Calculated properties

post-reaction complex of the ligand exchange WOF<sub>4</sub> + Si<sub>2</sub>H<sub>6</sub> → WH(O)F<sub>3</sub> + SiH<sub>3</sub>SiH<sub>2</sub>F in the gas phase, S = 0; ωB97X-D3(BJ); entropy at 298 K and 1 bar relative to the separated reactants -137.9 J/(mol K); total Hirshfeld charge on the first reactant's atoms -0.14 e
gas-phase RuCl2(CO)3···Si2H6 adduct formed prior to ligand exchange to RuHCl(CO)3 and SiH3SiH2Cl, S = 0; ωB97X-D3(BJ); entropy at 298 K and 1 bar relative to the separated reactants -169.1 J/(mol K); Ru-Si distance (additional bond between the two reactants) 2.84 Å; Ru-Si Mayer bond order (additional bond between the two reactants) 0.25; total Hirshfeld charge on the first reactant's atoms 0.00 e
reactant complex of the gas-phase abstraction Nb((CH3)3CN)(N(CH3)2)3 + H → Nb((CH3)3CN)(CH3NCH2)(N(CH3)2)2 + H2, total electron spin 1/2; ωB97X-D3(BJ); entropy at 298 K and 1 bar relative to the separated reactants -91.8 J/(mol K); Nb-H distance (additional bond between the two reactants) 1.87 Å; Nb-H Mayer bond order (additional bond between the two reactants) 0.76; N-H distance (additional bond between the two reactants) 2.05 Å; N-H Mayer bond order (additional bond between the two reactants) 0.13; total Hirshfeld charge on the first reactant's atoms 0.14 e
reactant complex of the gas-phase ligand exchange CoCp2 + AlCl3 → CoCpCl + AlCpCl2, total electron spin 1/2; ωB97X-D3(BJ); entropy at 298 K and 1 bar relative to the separated reactants -168.4 J/(mol K); total Hirshfeld charge on the first reactant's atoms 0.38 e; net spin population on the first reactant's atoms 0.96
reactant-side complex (gas-phase protolysis, MoO<sub>2</sub>F<sub>2</sub> + CH<sub>3</sub>OH → MoO<sub>2</sub>(CH<sub>3</sub>O)F + HF), S = 0; ωB97X-D3(BJ); entropy at 298 K and 1 bar relative to the separated reactants -154.3 J/(mol K); total Hirshfeld charge on the first reactant's atoms -0.23 e
ligand-exchange intermediate for ZrF<sub>4</sub>(g) + AlH(CH<sub>3</sub>)<sub>2</sub>(g) → ZrHF<sub>3</sub>(g) + Al(CH<sub>3</sub>)<sub>2</sub>F(g), spin multiplicity 1, containing both the breaking and the forming bonds; ωB97X-D3(BJ); entropy at 298 K and 1 bar relative to the separated reactants -153.4 J/(mol K); Zr-Al distance (additional bond between the two reactants) 3.02 Å; Zr-Al Mayer bond order (additional bond between the two reactants) 0.17; total Hirshfeld charge on the first reactant's atoms -0.05 e
an intermediate of the gas-phase ligand exchange Ru(Me-amd)2(CO)2 + Al(CH3)3 → Ru(Me-amd)(CH3)(CO)2 + Al(Me-amd)(CH3)2, singlet, with both the old and the new bonds; Me-amd: N,N'-dimethylacetamidinate; ωB97X-D3(BJ); entropy at 298 K and 1 bar relative to the separated reactants -227.5 J/(mol K); total Hirshfeld charge on the first reactant's atoms 0.07 e
pre-reactive complex in the gas-phase insertion reaction of TiF<sub>4</sub> with SiF<sub>2</sub> to give Ti(SiF<sub>3</sub>)F<sub>3</sub>, S = 0; ωB97X-D3(BJ); entropy at 298 K and 1 bar relative to the separated reactants -143.2 J/(mol K); Ti-F distance (additional bond between the two reactants) 2.11 Å; Ti-F Mayer bond order (additional bond between the two reactants) 0.31; total Hirshfeld charge on the first reactant's atoms 0.02 e